optB86b-vdW gives monoclinic Ni2Pd4SnSr2 (space group #5) a density of states within about 0.4 eV of the Fermi energy of 0.648 states/eV per atom.
DFT-r2SCAN gives orthorhombic Cs3KRb2S6 (space group #44) (remark: doubtful) a directional harmonic mean hole mass ⟨1/m_h*⟩⁻¹ of 3.140 m0.